Computed values

Formula & Space group & Functional & Cell volume per atom [Å^3/atom] \\
\hline
RbBr$_{3}$ (rubidium tribromide) & No. 63 & r²SCAN+rVV10 & 36 \\
Ru$_{2}$Fe$_{4}$Ti$_{3}$Si$_{3}$ & No. 139 & DFT-r2SCAN & 12 \\